Formula, System, Functional, A_iso(¹³C) [MHz], Dipolar ¹³C hyperfine coupling constant T (A∥ = a_iso + 2T) [MHz], ∫(ρ↑ − ρ↓) dV over the atom's Voronoi cell [electrons], Local s-channel spin population (PAW-sphere projection) [electrons], l = 1 component of the spin population in the atom's PAW sphere [electrons]
3C-SiC, "complex formed by an oxygen dopant on a carbon site and a missing carbon atom, 3C polytype, charge +1, spin 1/2, about Cs symmetry, nucleus: C with 4 Si at 1.86 to 1.91 Å, 1.88 Å from the atom with the most spin, mean of 2 alike", HSE06 hybrid DFT, 11.6, 2.16, 0.020, 0.002, 0.010